With r2SCAN, we obtain for the TiC8 (0001) surface (P6/mmm, hexagonal) a work function of 3.5 eV.
With r2SCAN+rVV10, we obtain for NaLaO2 (I41/amd, tetragonal) (temperature: 300) a lattice thermal conductivity in its best direction at 300 K by the Boltzmann equation in r2SCAN of 5.07 W/(m K), a mean lattice thermal conductivity with one isotope of each element at 300 K by the Boltzmann equation in r2SCAN of 4.94 W/(m K), a share of the heat-carrying phonons' scattering that is by four-phonon collisions at 300 K by the Boltzmann equation in r2SCAN of 17.0 %, a free path beyond which half of the heat is carried at 300 K by the Boltzmann equation in r2SCAN of 38.2 nm, a lattice thermal conductivity along a at 300 K by the Boltzmann equation in r2SCAN of 5.07 W/(m K) and a lattice thermal conductivity along b at 300 K by the Boltzmann equation in r2SCAN of 5.07 W/(m K).
Calculations on Li2PtIn (F-43m) with PBEsol yield a net moment of 0.0 μB/atom.
Calculations on the (100) surface of Ti3SnO8 (C2/m) with r2SCAN yield a surface energy of 0.5 J/m2.
Calculations on HgCd2ZnSe4 (I-42m) (temperature: 400) with r2SCAN+rVV10 yield a lattice thermal conductivity along c at 400 K by the Boltzmann equation in r2SCAN of 1.00 W/(m K).
Calculations on Ca2GeS4 (Pnma) with HSE06 yield a calculated band gap of 3.7 eV.
With r2SCAN, we obtain for Pt2TiO6 (Pnnm, orthorhombic) a volume of 11 Å³/atom.
With r2SCAN, we obtain for Tm6C2O2N (P-3m1, trigonal) a bulk modulus of 121 GPa.
With r2SCAN, we obtain for WOs2Al3Ge2 (P4/mmm, tetragonal) an energy of formation of -0.3 eV/atom.
Calculations on NbMoN2 (P-6m2, hexagonal) (spin-orbit: if heavy) with r2SCAN yield a resistivity at 300 K of a square wire 8 nm wide in r2SCAN, with any correction for spin-orbit coupling of 32.5 μΩ cm.
Calculations on CuInSeS (I212121, orthorhombic) with Boltzmann equation in the hybrid HSE06 yield a share of the lattice thermal conductivity that is tunnelling between modes at 300 K by the Boltzmann equation in HSE06 of 1.92 %, a ratio of the best direction's lattice thermal conductivity to the worst's at 300 K by the Boltzmann equation in HSE06 of 1.06, a lattice thermal conductivity in its worst direction at 300 K by the Boltzmann equation in HSE06 of 5.46 W/(m K), a mean width of the phonons, as a share of their frequency, in HSE06 at 300 K of 2.9 % and a mean lattice thermal conductivity at 300 K by the Boltzmann equation in HSE06 of 5.59 W/(m K).
Calculations on CaMg2P2 (P-3m1, trigonal) with r2SCAN yield a density of 2.32 g/cm³, an energy above competing phases of -109 meV/atom and a cohesive energy of 3.60 eV/atom.